Computed values

- Ge3Se2Te in P2_1/m: DFT (r2SCAN) hole eff. mass (directional harmonic avg.) 0.119 m_0
- ZnBaSi2N4 in I-4: rMGGAC hole eff. mass (directional harmonic avg.) 1.452 m_0
- ZnCdMg2O4 in R3m: DFT-PBEsol hole eff. mass (directional harmonic avg.) 1.117 m_0, polycrystalline shear modulus in the Voigt-Reuss-Hill approximation 77.14 GPa, E_Hill 199.3 GPa, C11 266.1 GPa, C12 105.2 GPa
- InK3Cl6 in R-3: DFT (r2SCAN) (remark: doubtful) hole eff. mass (directional harmonic avg.) 5.263 m_0
- KGeO6I in P312: hybrid DFT (HSE06) (remark: doubtful) hole eff. mass (directional harmonic avg.) 4.607 m_0
- sodium hexafluorobismuthate (NaBiF6) in R-3: GLLB-SC (remark: doubtful) hole eff. mass (directional harmonic avg.) 3.318 m_0
- Sr2Ca2As2S in I4/mmm: LDA (VWN) hole eff. mass (directional harmonic avg.) 0.277 m_0
- YScF6 in Fm-3m: DFT (r2SCAN) (remark: doubtful) hole eff. mass (directional harmonic avg.) 3.996 m_0
- Si3Ge3N8 in R-3m: DFT (r2SCAN) hole eff. mass (directional harmonic avg.) 0.807 m_0
- AlGa2Sb2As in Imm2: LMBJ hole eff. mass (directional harmonic avg.) 0.174 m_0
- SnThK2S4 in P2/m: DFT-PBEsol hole eff. mass (directional harmonic avg.) 0.558 m_0, polycrystalline shear modulus in the Voigt-Reuss-Hill approximation 23.07 GPa, E_Hill 58.14 GPa, Poisson's ratio (Voigt–Reuss–Hill average) 0.260, longitudinal sound velocity vl (polycrystalline) 4.095 km s⁻¹
- BiSbSSe2 in Cm: GAM hole eff. mass (directional harmonic avg.) 0.508 m_0
- Mg5SeS2Te2 in Imm2: DFT (r2SCAN) hole eff. mass (directional harmonic avg.) 0.571 m_0, highest Gamma-point phonon wavenumber of the calculated cell 362.1 cm^-1, ΔE_mix vs. Imm2 Mg5Se3Te2 and Imm2 Mg5S3Te2 1.101 meV/atom
- ZnK2MgH2F4 in I4/mmm: DFT-PBEsol hole eff. mass (directional harmonic avg.) 3.515 m_0, polycrystalline shear modulus in the Voigt-Reuss-Hill approximation 28.11 GPa, E_Hill 68.96 GPa, highest Gamma-point phonon wavenumber of the calculated cell 1746 cm^-1, Poisson's ratio (Voigt–Reuss–Hill average) 0.227, longitudinal sound velocity vl (polycrystalline) 5.047 km s⁻¹
- HfCaN2 in P4/nmm: optB88-vdW hole eff. mass (directional harmonic avg.) 0.626 m_0, polycrystalline shear modulus in the Voigt-Reuss-Hill approximation 45.10 GPa, E_Hill 120.5 GPa, C11 155.2 GPa, C12 123.3 GPa
- GeSi4C5 in I-4m2: DFT (r2SCAN) hole eff. mass (directional harmonic avg.) 0.462 m_0, polycrystalline shear modulus in the Voigt-Reuss-Hill approximation 193.8 GPa, E_Hill 449.2 GPa, C11 514.5 GPa, C12 15.23 GPa